formula, space group, system, functional, calculated band gap [eV], experiment
wurtzite BeTe, -, -, revPBE, 2.97, "BeTe (zinc blende, F-43m): band gap 2.8 eV (300 K, indirect, optical reflection)"
tetragonal WMoSi4, P4/mmm, -, DFT-PBEsol, 0.00, -
monoclinic Ge2HfN4, Cc, "+1.5% equibiaxial strain in (100), other strain components zero", DFT (LDA), 1.33, -
orthorhombic Zn3HgS2Se2, Pmm2, in the unit cell of Cd3HgS2Se2, DFT-PBE, 0.16, -
NbOsCo3Cu3, P-4m2, -, BLYP, 0.00, -
trigonal TiAsCl, P3m1, (0001) in-plane biaxial strain of +0.5%, GW (G0W0 from PBEsol), 0.80, -
monoclinic Zn4S3Te, Cm, at a pressure of 4 GPa, GLLB-SC, 1.78, -
antifluorite K2SnCl6, -, (001) in-plane biaxial strain of +0.75%, DFT-HSE06, 3.77, -